DFT results

Task: estimate the r²SCAN+rVV10 result for CsRb2TlAt4 [R-3m].
Answer: average volume per atom 52 Å³ per atom